First-principles data

crystal & space group & case & functional & remark & result \\
\hline
Ga4NPAs2 & Fmm2 & - & DFT-PBEsol & - & E − E(I-4 ordering) 27.36 meV atom⁻¹ \\
MgZnO2 & Cm & Cm order with 44% unlike pairs & DFT (LDA) & doubtful: it includes the strain energy of another functional's geometry & enthalpy of formation -2.28 eV/atom \\